{"compound": "tetragonal ZrRh5Al4", "space_group": "P4/mmm", "system": "(101)-oriented surface, 8.7 Å thick film", "method": "HSE06", "calculated band gap [eV]": 0.00}
{"compound": "cubic VPd3", "space_group": "Pm-3m", "method": "r2SCAN+SOC", "calculated band gap [eV]": 0.00}